interstitial H near the interface of SiO2 on Si0.75Ge0.25(110) strained to Si, 9.5 Å into the Si0.75Ge0.25 from interface 2, bonded to 2 Si at charge +1, bonded to 1 Si at charge -1
functional: TASK
remark: one site in one model; the same calculation in HSE06 missed its lab check
+1/-1 trap level above the Si0.75Ge0.25 valence band edge: 0.34 eV